With RPBE//rev-vdW-DF2, we obtain for the reaction PhEt* + O* → cyclo[C(CHCH3)CHCHCHCHCH]* + OH* on Ru(0001) (PhEt: ethylbenzene) (remark: not checked against measurements) a reaction energy with each species adsorbed separately of 0.37 eV.